First-principles data

HSE predicts that In2S2Te (space group #9) has a theoretical band-gap energy of 2.14 eV.
GGA-PBEsol gives CdSnF6 (space group Fm-3m) (on the lattice of CaSnF6) (remark: without LO-TO splitting) a maximum zone-center phonon frequency (no LO-TO splitting) of 602 cm⁻¹.
r²SCAN predicts that La2MnO2 (space group I4/mmm) (remark: not the ground state; doubtful: it relaxed to a cell whose proportions differ from the given one's by over 8%) has a density of states within about 0.2 eV of the Fermi energy of 0.512 states/eV per atom, a spin polarisation in the vicinity of the Fermi level of 18.80 %, a polycrystalline shear modulus in the Voigt-Reuss-Hill approximation of 26.05 GPa, a Hill-averaged Young's modulus of 65.31 GPa, an elastic constant C11 of 100.7 GPa and an elastic constant C12 of 28.95 GPa.
SG4 gives SnSi2C (space group R3m) an average volume per atom of 17.7 A^3/atom.
OFR2 predicts that RhSi2 (space group #225) has a theoretical band-gap energy of 0.00 eV.
r²SCAN gives GeSi7 (space group #156) (-1% biaxial strain in the (10-10) plane) a c-axis length of 12.60 angstrom, a calculated density of 2.783 g/cm³, an average distance from each atom to its closest neighbor of 2.347 angstrom, a min. Ge–1NN distance of 2.361 angstrom, a maximum distance from Ge to its first-shell neighbors of 2.392 angstrom and a lattice strain Δd/d0 of the (10-10) planes of 0.444 %.
MACE-MPA-0 (machine-learned potential) predicts that GaSc5N6 (space group #10) has a lowest q = 0 optical phonon frequency ν_opt (minus sign if imaginary) of 77.42 cm⁻¹.
HSE06+BSE gives Lu2Ti2O7 (lutetium dititanate) (space group #12) (+3% uniaxial strain along [001]) (remark: doubtful) a ground-state direct-exciton binding energy of 1.103 eV, a lowest bright exciton energy of 4.508 eV and an index of refraction n at a wavelength of 589 nm accounting for electron-hole attraction of 2.082.
SevenNet-l3i5 (machine-learned potential) predicts that CsClF6 (space group #148) (+0.8% biaxial strain in the (0001) plane) has an E_strained − E_unstrained of 0.127 meV per atom and an average in-plane stress (tensile positive) of 0.136 GPa.
GGA-PBEsol predicts that Rb4SnGe3Sb2Bi2 (space group #8) has a calculated density of 5.237 g/cm³, an average distance from each atom to its closest neighbor of 3.056 angstrom, an a-axis lattice constant of 27.77 angstrom, a b of 4.293 angstrom, a c-axis length of 7.394 angstrom and a conventional-cell β of 105.4 °.
GGA-PBEsol gives CaCdC2N4 (space group R-3m) (1 + 1 superlattice) an elastic constant C33 of 235.5 GPa, an elastic constant C44 of 8.89 GPa, an isotropic Poisson ratio (VRH) of 0.384, a longitudinal acoustic velocity (polycrystalline average) of 5.683 km/s, a polycrystalline shear wave velocity of 2.464 km/s and a θD from the mean sound velocity of 346.4 K.
PET-OMAD-S (machine-learned potential) predicts that Hg3PI3 (space group #6) has a bulk modulus B of 17 GPa.
PET-MAD-S 1.6 (machine-learned potential) predicts that TiV2Si6 (space group C222) has a lowest q = 0 optical phonon frequency ν_opt (minus sign if imaginary) of 168.1 cm⁻¹.
SOGGA predicts that Ga5N3As2 (space group #160) (+2% biaxial strain in the (10-10) plane) has an average volume per atom of 15.7 A^3/atom.
GGA-PBEsol predicts that Al4PAs3 (space group #160) has an εs of 11.3.
HSE gives TiSi (titanium monosilicide) (space group #194) a density of states within about 0.2 eV of the Fermi energy of 0.411 states/eV per atom and a mean Fermi velocity ⟨vF⟩ of 6.673 10⁵ m/s.